Computed values

- AlB2-type ScB2, +0.8% isotropic strain within the (10-10) plane: GGA-PBEsol (remark: without LO-TO splitting) highest phonon wavenumber at q = 0 (without LO–TO splitting) 770 cm-1
- MgCdS2 (space group P3m1): GGA-PBEsol (remark: without LO-TO splitting) highest phonon wavenumber at q = 0 (without LO–TO splitting) 328 cm-1